Formula, System, Functional, Remark, Maximum zone-center phonon frequency (no LO-TO splitting) [cm^-1]
β′-NbRu, +1% [110] uniaxial strain, PBEsol, without LO-TO splitting, 160